Simulation summary

Q: What does DFT-PBEsol give for LaAg2Zn2 [I4/mmm, no. 139]?
A: The elastic stiffness coefficient c33 is 114.9 GPa, the elastic stiffness coefficient c44 is 40.16 GPa, the polycrystalline Poisson's ratio ν (Hill average) is 0.380, the speed of sound (longitudinal, polycrystalline) is 3.806 km s⁻¹, the vt (polycrystal) is 1.676 km s⁻¹ and the θD^el is 207.7 K.

Q: What does PET-OMat-S (machine-learned potential) give for SrNiIn4 [Cmcm, no. 63]?
A: The formation energy from the elements is -0.32 eV/atom.

Q: What does HSEsol give for the N_{B} defect in ZrFe3B2 [P6/mmm, no. 191] (1 out of 12)?
A: The D(E) averaged from about 0.4 eV below to about 0.4 eV above EF is 0.441 states/eV per atom, the spin polarization ratio near the Fermi energy is -1.36 %, the net spin magnetisation per cell is 44.13 μ_B and the maximum local spin moment is 2.631 μ_B.

Q: What does DFT-PBEsol give for CaPd2In7(100) [I4/mmm, no. 139] (film thickness 6.9 Å)?
A: The work function is 3.99 eV.

Task: estimate the r²SCAN+SOC result for TaW(110) [Fd-3m, no. 227] (film thickness 6.8 Å).
Answer: work function 4.83 eV

Task: estimate the DFT-HSE06 result for CoAsO4(110) [Imma, no. 74] (film thickness 8.0 Å).
Answer: ionization potential 7.86 eV

Task: estimate the DFT-PBEsol result for the (10-10) surface of ReB2-type RuB2 [P63/mmc] (7.5 Å film).
Answer: surface energy per unit area 2.55 J m-2

Q: What does DFT-r2SCAN give for vanadium monoselenide [Cmcm, no. 63]?
A: The maximum local spin moment is 2.515 μ_B.